DFT results

[mBEEF] cubic MgZrPtAg intermetallic (space group F-43m), (110) surface plane, 9.3 Å thick layer: DOS within ~0.2 eV of EF = 0.628 states/eV per atom
[r2SCAN] Sc3CoGa3Sn2 (space group P-62m), (10-10) surface, 6.0 Å film: DOS within ~0.2 eV of EF = 0.640 states/eV per atom
[HISS] Ga2SnBi2 (space group I4/mmm): DOS within ~0.2 eV of EF = 0.372 states/eV per atom
[LDA] Ni4ZnAl (space group C2/m), (100) surface, 15.3 Å film: DOS within ~0.2 eV of EF = 0.900 states/eV per atom
[BEEF-vdW] Mg2Ir3Sb, (10-10) film, about 8 Å thick (on the ordered crystal's own axes), with In for the outermost Mg: DOS within ~0.2 eV of EF = 0.379 states/eV per atom
[PBEsol] tetragonal CeAu4Zn2 intermetallic (space group I4/mmm), (100) surface plane, 6.9 Å thick layer: DOS within ~0.2 eV of EF = 2.292 states/eV per atom, spin polarization near the Fermi level = 81.75 %, largest local magnetic moment (spin contribution) = 0.833 Bohr magnetons
[LDA] tetragonal CuInSn intermetallic (space group P4/nmm), (100) surface plane, 9.0 Å thick layer (remark: doubtful): DOS within ~0.2 eV of EF = 0.351 states/eV per atom
[PBEsol] tetragonal Ti4Ag3 intermetallic (space group I4/mmm), (110) surface plane, 4.1 Å thick layer: DOS within ~0.2 eV of EF = 1.355 states/eV per atom